Simulation summary

TaNbO5 (I4mm) by revPBE → calculated smallest direct gap 1.221 eV
tetragonal CuIn2Sn2 (I4/mmm) by PET-OMAD-S (machine-learned potential) → volume 22.7 Å³/atom
trigonal CdHgBe2S4 (P3m1) by DFT (PBEsol) → volume 19.2 Å³/atom
Hf2ZrS3Se3, 2D slab by SCAN → ionization energy 6.13 eV